DFT results

Formula  Space group  Case  Method  Remark  Result  experimental value
SrCu2SiTe4  I222  -  r2SCAN  -  calculated density 5.274 g/cm^3; mean nearest-neighbour distance 2.622 Å; lattice parameter a 7.025 Å; lattice parameter b 7.912 Å; c 8.533 Å; average of the 5 shortest interatomic distances from the Cu site 2.829 Å  -
VPtGa  F-43m  -  r2SCAN  -  calculated density 10.48 g/cm^3; mean nearest-neighbour distance 2.532 Å; lattice parameter a 5.848 Å; average of the 4 shortest interatomic distances from the V site 2.532 Å  -
AlIn3N2PAs  P1  -  r2SCAN  -  calculated density 5.527 g/cm^3; mean nearest-neighbour distance 2.145 Å; lattice parameter a 5.328 Å; lattice parameter b 5.451 Å; c 6.386 Å; mean interatomic distance between indium and its 2 nearest neighbouring atoms 2.213 Å  -
Y3Ga2InN6  C2/m  -  r2SCAN  -  calculated density 6.508 g/cm^3; mean nearest-neighbour distance 2.190 Å; lattice parameter a 10.40 Å; lattice parameter b 4.768 Å; c 6.530 Å; angle between the a and c axes of the conventional cell 107.5 deg  -
VCu2  Immm  -  PBEsol  -  calculated density 8.342 g/cm^3; mean nearest-neighbour distance 2.444 Å; lattice parameter a 2.444 Å; lattice parameter b 3.852 Å; c 7.529 Å; average of the 12 shortest interatomic distances from the Cu site 2.560 Å  -
CoWMo6  C2/m  -  r2SCAN  not the ground state  calculated density 11.16 g/cm^3; mean nearest-neighbour distance 2.684 Å; lattice parameter a 5.400 Å; lattice parameter b 8.830 Å; c 5.415 Å; angle between the a and c axes of the conventional cell 109.4 deg  -
Zr6CuSn  Pm-3  -  r2SCAN  -  calculated density 7.142 g/cm^3; mean nearest-neighbour distance 2.798 Å; lattice parameter a 5.536 Å; average of the 12 shortest interatomic distances from the Cu site 3.079 Å  -
tungsten dioxide  Fm-3m  +1% biaxial strain in the (001) plane  r2SCAN  -  calculated density 12.13 g/cm^3; mean nearest-neighbour distance 2.125 Å; min. W–1NN distance 2.125 Å; longest W bond length in the first coordination shell 2.125 Å; (001) out-of-plane strain -1.710 %  unstrained WO2 (P21/c): density 11.05 g/cm³